tantalum(III) nitride in No. 189, B bound to the N vacancy, B–Ta coordination number 5, E_f(V_N) included, reference states: rhombohedral α-B and elemental N by r2SCAN (remark: not checked against measurements) → solution energy (without zero-point energy) 2.38 eV
zinc-blende GaP in F-43m, Si on Ga's site next to a vacancy of Ga, charge -1, spin 1/2, about C1 symmetry by DD-PBE0 on HSE06 geometries → net spin on all the Ga atoms 0.10 electrons, net spin on all the P atoms 0.90 electrons, net spin on all the Si atoms 0.00 electrons
zinc monoxide in No. 186, interstitial Na atom at an edge-type threading dislocation (a-type), Burgers vector 1/3⟨11-20⟩, line along [0001], glide plane (1-100), core structure: 8 ring, one defect per 10.4 Å of line by r2SCAN → distance from Na to its nearest atom (in the bulk, charge +1) 2.15 Å, Löwdin charge of Na (in the bulk, charge +1) 0.68 e
initially bare GaN(10-10), after replacing 6.1 N per nm² by 3 F each, 0.99 nm² cell by r2SCAN+rVV10 (remark: a rebuilt layer, which a real surface needn't reach) → number of broken back bonds in the cell 1
formation of Ir(acac)* and CH3C(O)CHC(CH2)O* from the adsorbed acetylacetonato complex Ir(CH3C(O)CHC(CH2)O)(acac) on Ir(100), acac: acetylacetonate by r2SCAN+rVV10//rev-vdW-DF2 (remark: the same calculation in rev-vdW-DF2 missed its lab check; the barrier may be far too high, as the path may not begin at the reactant's lowest pose) → activation barrier from the adsorbed reactant 1.34 eV
amorphous indium zinc oxide with an atomic In:Zn ratio of 1:5, Zn atom (bonded to 4 O; 3.31 Å from the defect) at interstitial H (charge -1; as H on metal; nearest metals Zn at 1.6 Å, Zn at 1.8 Å, Zn at 2.2 Å, Zn at 3.3 Å and Zn at 3.3 Å) by LAK on r2SCAN geometries (remark: such values missed their lab check; a learned potential made the glass; usually not the lowest form at this charge; includes a lasting rearrangement of the glass) → quadrupole coupling C_Q of ⁶⁷Zn -26.8 MHz
acidic Si–N hydrolysis (cluster: SiF3-NHBH2, model for: SiBN, etchant: aq. H3O⁺), 3 additional explicit water molecules, 1 M etchant, associative mechanism by ωB97M-V/C-PCM//B3LYP-D4 (remark: this method missed its lab check; probably too high, as the hydronium must stay beside the bond; ωB97M-V's Si-N barriers are far below those from measured etch rates) → Gibbs energy barrier at 25 °C (largest rise from the reactants or any minimum reached first) 113.0 kJ/mol, log10 of the Eyring rate per bond in s⁻¹ (25 °C, 1 mol/L of etchant) -7.0
vacant oxygen site near the boundary between amorphous SiO2 and the (-201) face of β-phase Ga2O3, 1.0 Å into the β-Ga2O3 from interface 1, at a site bonded to 3 Ga + 1 Si by TASK (remark: one site in one model; a metastable level in HSE06; the same calculation in HSE06 missed its lab check) → transition level above valence band of β-Ga2O3 (+1/0) 2.67 eV
diffusion of the pair of substitutional Zr and a vacancy on Al sites along the Σ3 (112)[1-10] symmetric tilt grain boundary in L12 Al3Sc by RPBE (remark: not checked against measurements) → segregation energy from the same defect in bulk Al3Sc (negative if bound) -1.98 eV
ligand-exchange pathway from ScCl3 + In(CH3)3 to Sc(CH3)Cl2 + In(CH3)2Cl in the gas phase by ωB97M-V//ωB97X-D3(BJ) (remark: not checked against measurements) → reaction enthalpy at 298 K 52.2 kJ/mol, Gibbs energy of reaction at 100 °C and 1 bar 46.9 kJ/mol, Gibbs energy of reaction at 200 °C and 1 bar 45.4 kJ/mol, Gibbs energy of reaction at 300 °C and 1 bar 43.8 kJ/mol, Gibbs energy of reaction at 400 °C and 1 bar 42.2 kJ/mol
near-interface V_As in a pseudomorphic Al0.25Ga0.75As/GaAs(001) heterostructure, 7.8 Å from interface 2 on the Al0.25Ga0.75As side, at a site with 1 Al and 3 Ga nearest neighbours by TASK (remark: one site in one model; not converged with the cell's size; the same calculation in HSE06 missed its lab check) → effective correlation energy U (charge -1) 0.44 eV, effective correlation energy U (charge -2) 0.01 eV
CH3CCHNCH3 adsorbed on Al/Cu-terminated θ-CuAl2(101) by rev-vdW-DF2 (remark: the surface itself rearranges) → shortest bond from adsorbate C to surface Cu 2.03 Å, shortest bond from adsorbate C to surface Al 2.10 Å, shortest bond from adsorbate N to surface Al 1.89 Å, longest C-C bond length within the adsorbate 1.53 Å, longest C-N bond length within the adsorbate 1.47 Å
the reaction CH3CH2OH* → CH3CH2O* + H* on Ru(0001) precovered with 2.9 tmm per nm², 1.02 nm² cell, tmm: trimethylenemethane by RPBE//rev-vdW-DF2 (remark: it binds differently on the clean surface) → energy of the transition state less that on the clean surface, both relative to the gas 0.90 eV
gas-phase protolysis PtH(CH3)2Cp + H2 → PtH2(CH3)Cp + CH4 by transition-state theory with Eckart tunneling on ωB97M-V//ωB97X-D3(BJ) (remark: this method missed its lab check on rates; part of the path wasn't followed, so the barrier may be higher) → log10 of the rate constant in cm³ molecule⁻¹ s⁻¹ (100 °C, high-pressure limit) -39.7, log10 of the rate constant in cm³ molecule⁻¹ s⁻¹ (200 °C, high-pressure limit) -33.9, log10 of the rate constant in cm³ molecule⁻¹ s⁻¹ (300 °C, high-pressure limit) -30.0, log10 of the rate constant in cm³ molecule⁻¹ s⁻¹ (400 °C, high-pressure limit) -27.4
aluminium nitride, germanium-titanium pair (Ge_Al–Ti_Al), charge +1, spin 1/2, about Cs symmetry, nucleus: Al with 4 N at 1.87 to 1.90 Å, 3.16 Å from the atom with the most spin, mean of 2 alike by DD-PBE0 on HSE06 geometries (remark: the isotropic part lacks core polarization) → isotropic ²⁷Al hyperfine coupling a 10.5 MHz, axial ²⁷Al hyperfine coupling b (A∥ = a + 2b) 0.96 MHz
amorphous Ga-Zn oxide (Ga:Zn = 1:2), Zn atom (with a share of the trapped electrons; neighbours O at 1.93, 2.03 and 2.07 Å; nearest metal Zn at 2.40 Å; 1.83 Å from the defect) at an O vacancy (charge 0; the missing O was bonded to 1 Ga and 3 Zn; nearest metals Zn at 1.7 Å, Zn at 1.8 Å, Zn at 1.9 Å, Ga at 3.0 Å and Zn at 3.2 Å) by r2SCAN (remark: a learned potential made the glass; includes a lasting rearrangement of the glass) → gain of s electrons in the atom's sphere (relative to the same atom without the defect) 0.08